compound, space group, functional, result
FeCo2Ni3Pd2, Pm, DFT (PBEsol), average distance from Ni to its 12 nearest neighbors 2.549 Å; average distance from Pd to its 12 nearest neighbors 2.548 Å
RhCo3Ni, Imm2, DFT (PBEsol), average distance from Ni to its 12 nearest neighbors 2.523 Å
Pt2Ni2Pd, Cm, DFT (PBEsol), average distance from Ni to its 12 nearest neighbors 2.649 Å; average distance from Pd to its 12 nearest neighbors 2.660 Å